When tetragonal Ga2 In1 (space group I4/mmm) is calculated with r2SCAN (remark: doubtful: the k-mesh, or the interpolation on it, may be too coarse), the electronic DOS in a window of about ±0.2 eV centered on the Fermi energy is 0.353 states/eV per atom and the ⟨v<sub>F</sub>⟩ is 12.29 10⁵ m/s.

When trigonal Al6 Cu1 Ni1 Pt2 (space group P3m1) (using the Pt<sub>2</sub>NiAgAl<sub>6</sub> cell parameters) is calculated with vdW-DF2, the electronic DOS in a window of about ±0.2 eV centered on the Fermi energy is 0.200 states/eV per atom.

When FeMnPtAu5 (space group Pmm2) is calculated with MS-PBEl, the electronic DOS in a window of about ±0.2 eV centered on the Fermi energy is 0.395 states/eV per atom, the spin polarization ratio near the Fermi energy is -30.08 % and the largest on-site spin moment is 4.098 μB.

When rhombohedral Br6 Mg1 V1 (space group R-3) ((0001) in-plane biaxial strain of -1.5%) is calculated with PBEsol, the electronic DOS in a window of about ±0.2 eV centered on the Fermi energy is 0.613 states/eV per atom, the spin polarization ratio near the Fermi energy is 100 %, the largest on-site spin moment is 1.201 μB, the elastic strain energy is 2.016 meV per atom and the avg. in-plane stress (+ = tension) is -0.860 GPa.

When cubic Co3 Sb1 (space group Pm-3m) is calculated with vdW-DF-cx, the electronic DOS in a window of about ±0.2 eV centered on the Fermi energy is 1.378 states/eV per atom, the ⟨v<sub>F</sub>⟩ is 1.398 10⁵ m/s, the shear modulus (VRH average) is 114.6 GPa, the isotropic Young's modulus in the Voigt–Reuss–Hill (VRH) scheme is 291.2 GPa, the c<sub>11</sub> is 323.0 GPa and the c<sub>12</sub> is 155.9 GPa.

When tetragonal Cu5 Ni3 (space group P4mm) is calculated with v2-sregTM, the electronic DOS in a window of about ±0.2 eV centered on the Fermi energy is 0.874 states/eV per atom.

We ran LDA on monoclinic Ca3 Mg1 N2 Sb2 Zn2 (space group Pm) (using the Ca<sub>3</sub>MgZn<sub>2</sub>N<sub>2</sub>As<sub>2</sub> cell parameters) and found that its electronic DOS in a window of about ±0.2 eV centered on the Fermi energy is 0.126 states/eV per atom.

When Zr6CO2 (space group P-31m) is calculated with r²SCAN+rVV10, the electronic DOS in a window of about ±0.2 eV centered on the Fermi energy is 0.778 states/eV per atom.

When trigonal O1 Sc6 (space group P-31m) ((0001) plane strained biaxially by -3.6%, remaining dimensions unchanged) is calculated with r²SCAN+rVV10, the electronic DOS in a window of about ±0.2 eV centered on the Fermi energy is 1.396 states/eV per atom.

When trigonal Hf2 Nb1 Se3 Te3 (space group P3m1) ((0001) in-plane biaxial strain of -1%) is calculated with MS-PBEl, the electronic DOS in a window of about ±0.2 eV centered on the Fermi energy is 0.430 states/eV per atom.

We ran TM on trigonal Cu1 S2 Se2 W1 (space group P-3m1) and found that its electronic DOS in a window of about ±0.2 eV centered on the Fermi energy is 0.787 states/eV per atom.

When monoclinic C3 Nb2 Ta2 Ti2 (space group C2/m) ([100] axis strained uniaxially by -0.75%) is calculated with r2SCAN, the electronic DOS in a window of about ±0.2 eV centered on the Fermi energy is 0.451 states/eV per atom, the elastic strain energy is 0.267 meV per atom and the longitudinal stress in uniaxial tension (+) or compression (−) is -0.883 GPa.

We ran HSE06 on hexagonal Mo1 Nb2 S4 Se2 (space group P-6m2) and found that its electronic DOS in a window of about ±0.2 eV centered on the Fermi energy is 0.446 states/eV per atom.

When tetragonal Hf1 Mn1 Sb1 (space group P4/nmm) (using the TiMnSb cell parameters) is calculated with r2SCAN, the electronic DOS in a window of about ±0.2 eV centered on the Fermi energy is 0.532 states/eV per atom.

When monoclinic Co1 Ni4 Pd1 (space group Pm) is calculated with r2SCAN, the electronic DOS in a window of about ±0.2 eV centered on the Fermi energy is 0.955 states/eV per atom, the spin polarization ratio near the Fermi energy is -70.08 % and the largest on-site spin moment is 2.035 μB.

We ran r2SCAN on orthorhombic Mn1 Ru3 (space group Pmmn) (using the MnFe<sub>3</sub> cell parameters) and found that its electronic DOS in a window of about ±0.2 eV centered on the Fermi energy is 0.658 states/eV per atom.

We ran PBEsol on orthorhombic Co1 Fe1 La2 Si4 (space group Amm2) and found that its electronic DOS in a window of about ±0.2 eV centered on the Fermi energy is 0.510 states/eV per atom.

When Co2Cu5Al (space group R-3m) is calculated with r2SCAN, the electronic DOS in a window of about ±0.2 eV centered on the Fermi energy is 0.455 states/eV per atom, the spin polarization ratio near the Fermi energy is -37.09 % and the largest on-site spin moment is 1.931 μB.

When hexagonal Ga1 Pu1 Sn1 (space group P6/mmm) is calculated with PBEsol+SOC, the electronic DOS in a window of about ±0.2 eV centered on the Fermi energy is 1.979 states/eV per atom, the largest on-site spin moment is 4.897 μB and the magnitude of the largest atomic orbital magnetic moment is 2.308 μB.

When orthorhombic Au7 Cu1 (space group Fmmm) is calculated with vdW-DF2, the electronic DOS in a window of about ±0.2 eV centered on the Fermi energy is 0.306 states/eV per atom.

When MgNi2B2 (space group I4/mmm) is calculated with HSE12s, the electronic DOS in a window of about ±0.2 eV centered on the Fermi energy is 0.403 states/eV per atom, the shear modulus (VRH average) is 82.03 GPa, the isotropic Young's modulus in the Voigt–Reuss–Hill (VRH) scheme is 215.8 GPa, the c<sub>11</sub> is 256.4 GPa, the c<sub>12</sub> is 163.8 GPa and the c<sub>13</sub> is 153.7 GPa.

We ran LAK on Mg3Ag2P2S (space group P4/mmm) and found that its electronic DOS in a window of about ±0.2 eV centered on the Fermi energy is 0.328 states/eV per atom.

When cubic Mo3 Pd1 (space group Pm-3n) (using the Nb<sub>3</sub>Pd cell parameters) is calculated with LDA, the electronic DOS in a window of about ±0.2 eV centered on the Fermi energy is 1.229 states/eV per atom.

We ran PBEsol on tetragonal Au1 Ni6 Pt1 (space group P4/mmm) and found that its electronic DOS in a window of about ±0.2 eV centered on the Fermi energy is 1.596 states/eV per atom, its spin polarization ratio near the Fermi energy is -72.33 % and its largest on-site spin moment is 0.618 μB.

We ran rev-vdW-DF2 on Hf2ZrS4Te2 (space group P3m1) and found that its electronic DOS in a window of about ±0.2 eV centered on the Fermi energy is 0.267 states/eV per atom.

When NbAu2 (space group P6/mmm) (+3% biaxial strain in the (0001) plane) is calculated with rMS-RPBEl (remark: doubtful), the electronic DOS in a window of about ±0.2 eV centered on the Fermi energy is 0.312 states/eV per atom and the ⟨v<sub>F</sub>⟩ is 5.571 10⁵ m/s.

When W2CoCuAl4 (space group R-3m) (on the lattice of Ti2CoCuAl4) is calculated with PBEsol, the electronic DOS in a window of about ±0.2 eV centered on the Fermi energy is 0.810 states/eV per atom.

We ran PBEsol on rhombohedral Ir3 Mn1 Pt1 (space group R3m) (under 2.5 GPa) and found that its electronic DOS in a window of about ±0.2 eV centered on the Fermi energy is 1.088 states/eV per atom, its spin polarization ratio near the Fermi energy is 2.65 % and its largest on-site spin moment is 0.984 μB.

We ran r2SCAN on tetragonal La5 Se4 Y1 (space group I4/m) and found that its electronic DOS in a window of about ±0.2 eV centered on the Fermi energy is 0.893 states/eV per atom.

When tetragonal Ag1 Ti2 (space group I4/mmm) ([100] axis strained uniaxially by -0.75%) is calculated with r2SCAN, the electronic DOS in a window of about ±0.2 eV centered on the Fermi energy is 0.629 states/eV per atom, the ⟨v<sub>F</sub>⟩ is 3.548 10⁵ m/s, the elastic strain energy is 0.529 meV per atom and the longitudinal stress in uniaxial tension (+) or compression (−) is -0.818 GPa.

We ran TM on CdI2-type vanadium(IV) telluride and found that its electronic DOS in a window of about ±0.2 eV centered on the Fermi energy is 0.757 states/eV per atom, its ⟨v<sub>F</sub>⟩ is 2.327 10⁵ m/s, its spin polarization ratio near the Fermi energy is 52.96 % and its largest on-site spin moment is 1.197 μB.

We ran r2SCAN on orthorhombic Ga4 Hf1 Mn2 (space group Immm) and found that its electronic DOS in a window of about ±0.2 eV centered on the Fermi energy is 0.453 states/eV per atom, its spin polarization ratio near the Fermi energy is -29.92 % and its largest on-site spin moment is 3.700 μB.